Calculated properties

MoTiTa2P4 in P3m1 | LDA | mean density of states in a window of roughly ±0.2 eV centred on EF 0.346 states/eV per atom
ordered GeS0.5Se0.5 in I-42d | PBEsol | mean density of states in a window of roughly ±0.2 eV centred on EF 0.372 states/eV per atom
NiRu2 in P-3m1, +2.4% equibiaxial strain in (0001), other strain components zero | HSE06 | mean density of states in a window of roughly ±0.2 eV centred on EF 0.972 states/eV per atom | average Fermi velocity 4.945 10⁵ m/s
1T-silicon ditelluride, under uniaxial strain of +2% in the [11-20] direction | HISS+SOC | mean density of states in a window of roughly ±0.2 eV centred on EF 0.274 states/eV per atom | average Fermi velocity 4.630 10⁵ m/s
Sn3TeS2Se3 in P3m1, on the lattice of Pt3TeS2Se3 | HSE06+D3(BJ) (remark: doubtful: it relaxed to a cell whose proportions differ from the given one's by over 8%) | mean density of states in a window of roughly ±0.2 eV centred on EF 0.148 states/eV per atom
Ga2ZnZr in P4/mmm | PBEsol | mean density of states in a window of roughly ±0.2 eV centred on EF 0.252 states/eV per atom | average Fermi velocity 8.685 10⁵ m/s | G_VRH 72.10 GPa | VRH Young's modulus 178.6 GPa | c11 201.6 GPa | c12 67.01 GPa
ordered Mo0.375W0.625 in C2, in the Nb3W5 lattice | PBEsol | mean density of states in a window of roughly ±0.2 eV centred on EF 0.539 states/eV per atom
BAl3SbAs3 in P3m1 | SCAN | mean density of states in a window of roughly ±0.2 eV centred on EF 0.065 states/eV per atom
NbHf2Si in P4/mmm | rSCAN | mean density of states in a window of roughly ±0.2 eV centred on EF 0.687 states/eV per atom | average Fermi velocity 3.719 10⁵ m/s
NiAs-type AlAs in P63/mmc, +2.4% biaxial strain in the (0001) plane | SCAN | mean density of states in a window of roughly ±0.2 eV centred on EF 0.129 states/eV per atom | E(ε) − E(0) 11.39 meV atom⁻¹ | average of the two in-plane principal stresses (tension taken as positive) 4.375 GPa
V3TiC2P2 in P3m1 | r2SCAN | mean density of states in a window of roughly ±0.2 eV centred on EF 0.358 states/eV per atom
NiZn2ScB in P4/mmm | HSE06 | mean density of states in a window of roughly ±0.2 eV centred on EF 0.262 states/eV per atom
MoTa5 in P-3m1 | r2SCAN | mean density of states in a window of roughly ±0.2 eV centred on EF 1.087 states/eV per atom
Tl4SbBi3 in P-43m, in the In4SbBi3 lattice | LDA | mean density of states in a window of roughly ±0.2 eV centred on EF 0.147 states/eV per atom
ordered TiPdCuIn0.5Al0.5 in P-4m2 | optB88-vdW | mean density of states in a window of roughly ±0.2 eV centred on EF 0.532 states/eV per atom
ZnAuTiSi in Pmmm | HSE06 | mean density of states in a window of roughly ±0.2 eV centred on EF 0.287 states/eV per atom | average Fermi velocity 6.829 10⁵ m/s | G_VRH 58.33 GPa | VRH Young's modulus 153.3 GPa | ν_VRH 0.314 | aggregate compressional wave velocity VP 4.833 km/s
SnAl2In in Fm-3m | PBEsol (remark: doubtful) | mean density of states in a window of roughly ±0.2 eV centred on EF 0.444 states/eV per atom | average Fermi velocity 12.17 10⁵ m/s
InAu3Sc4 in R-3m, at 3 GPa | rMS-RPBEl | mean density of states in a window of roughly ±0.2 eV centred on EF 0.644 states/eV per atom
Zr3HfCN3 in Amm2, on the lattice of Zr3NbCN3 | PBEsol | mean density of states in a window of roughly ±0.2 eV centred on EF 0.269 states/eV per atom
SrAg5 in P6/mmm, -1.5% biaxial strain in the (11-20) plane | SCAN+rVV10 | mean density of states in a window of roughly ±0.2 eV centred on EF 0.393 states/eV per atom | E(ε) − E(0) 2.673 meV atom⁻¹ | average of the two in-plane principal stresses (tension taken as positive) -1.295 GPa
AlBNP in Pmm2, -3% isotropic strain within the (010) plane | LDA | mean density of states in a window of roughly ±0.2 eV centred on EF 0.167 states/eV per atom | average Fermi velocity 8.523 10⁵ m/s | average of the two in-plane principal stresses (tension taken as positive) -5.426 GPa
WZrHf2N4 in P3m1 | HSE12 | mean density of states in a window of roughly ±0.2 eV centred on EF 0.160 states/eV per atom
AlAgAu2 in R-3m | HSE06 | mean density of states in a window of roughly ±0.2 eV centred on EF 0.180 states/eV per atom | average Fermi velocity 10.54 10⁵ m/s
InB3As2SbP in Pm | HISS | mean density of states in a window of roughly ±0.2 eV centred on EF 0.136 states/eV per atom
InNi2Ba2 in R-3m, at 4 GPa | HSEsol | mean density of states in a window of roughly ±0.2 eV centred on EF 0.859 states/eV per atom
PtCu2 in I4/mmm | optB88-vdW | mean density of states in a window of roughly ±0.2 eV centred on EF 0.372 states/eV per atom | average Fermi velocity 7.869 10⁵ m/s
InAgZnCa in F-43m, in the CaAuAgIn lattice | optB86b-vdW | mean density of states in a window of roughly ±0.2 eV centred on EF 0.346 states/eV per atom | average Fermi velocity 8.731 10⁵ m/s
PbTa2 in I4/mmm, -3.6% equibiaxial strain in (110), other strain components zero | r2SCAN | mean density of states in a window of roughly ±0.2 eV centred on EF 0.332 states/eV per atom | average Fermi velocity 5.628 10⁵ m/s | E(ε) − E(0) 68.77 meV atom⁻¹ | average of the two in-plane principal stresses (tension taken as positive) -17.37 GPa
Zn2Au2SrMg in P-3m1 | vdW-DF-C09 | mean density of states in a window of roughly ±0.2 eV centred on EF 0.378 states/eV per atom
Mg3Pt2AuGa3 in P-62m | r2SCAN (remark: doubtful) | mean density of states in a window of roughly ±0.2 eV centred on EF 0.340 states/eV per atom
SnPd2Ag2Sb in P4mm | r2SCAN | mean density of states in a window of roughly ±0.2 eV centred on EF 0.343 states/eV per atom
NiZrSi2 in P4/nmm | r2SCAN-L | mean density of states in a window of roughly ±0.2 eV centred on EF 0.640 states/eV per atom